Task: estimate the r2SCAN result for monoclinic Ba1 Ir2 Sn2 in #14.
Answer: cell volume per atom 25.6 Å³/atom

Q: What does HSE06 give for Ba2YbSc2S6 in C2/c?
A: The calculated band gap is 1.30 eV.

Task: estimate the B3LYP result for CaAu2O4 in I41/a.
Answer: magnetic moment per atom 0.00 Bohr magnetons per atom

Task: estimate the HSE06 result for rhombohedral In3 N1 O3 in #160.
Answer: calculated band gap 1.10 eV

Q: What does HSE06 give for cubic As4 Si1 Sr4 in #218?
A: The calculated band gap is 1.73 eV.

Q: What does r2SCAN give for triclinic ordered Ga0.5Al1.5O3 in #2?
A: The r2SCAN phonon thermal conductivity in the a direction at 300 K from Boltzmann transport theory is 19.82 W/m-K, the lattice thermal cond. κ_latt ∥ b (T = 300 K, r2SCAN, Boltzmann eq.) is 24.45 W/m-K, the lattice contribution to the c-axis thermal conductivity at 300 K from Boltzmann transport theory at the r2SCAN level is 22.56 W/m-K, the phonon mean free path at 50% cumulative lattice thermal conductivity at 300 K (BTE, r2SCAN) is 94.6 nm, the average lattice thermal conductivity κL at 300 K without isotope scattering (Boltzmann transport equation, r2SCAN) is 22.48 W/m-K and the four-phonon (4ph) share of scattering among the phonons responsible for heat transport at 300 K from the Peierls–Boltzmann equation in r2SCAN is 2.6 %.

Q: What does r2SCAN+U give for monoclinic O8 Sr1 Th1 V2 in #14?
A: The cell volume per atom is 13.3 Å³/atom.

Task: estimate the r2SCAN+D4 result for trigonal Sb1 Se1 in #164.
Answer: magnetic moment per atom 0.00 Bohr magnetons per atom

In experiments on Cu2 S1 (orthorhombic), the formation enthalpy is -79.5 kJ/mol (298 K).
Q: What does HSE06+D3 give for trigonal Cu2 S1 in #164?
A: The formation energy per atom is 0.00 eV atom⁻¹.

Q: What does Boltzmann equation in r2SCAN+U give for tetragonal Al1 O6 Sb1 Ti1 in #102 (temperature: 300)?
A: The κl,avg (300 K, phonon BTE, r2SCAN+U) is 17.11 W/m-K, the lowest directional κL at 300 K (r2SCAN+U, phonon BTE) is 16.44 W/m-K, the lattice thermal conductivity anisotropy κ_max/κ_min at 300 K (r2SCAN+U, BTE) is 1.12, the mean fractional linewidth ⟨Γ/ω⟩ at T = 300 K from the r2SCAN+U phonon Boltzmann equation is 1.19 % and the wave-like tunneling fraction of the lattice thermal conductivity at 300 K from the Boltzmann transport equation with r2SCAN+U is 2.91 %.

Task: estimate the r2SCAN+rVV10 result for orthorhombic Cs1 Rb2 Ta1 Te4 in #62 (temperature: 300).
Answer: lattice contribution to the c-axis thermal conductivity at 300 K from Boltzmann transport theory at the r2SCAN level 0.23 W/m-K

Q: What does r2SCAN give for orthorhombic Ag2 Au1 P1 Se4 (010) in #31?
A: The surface formation energy is 0.14 J m⁻².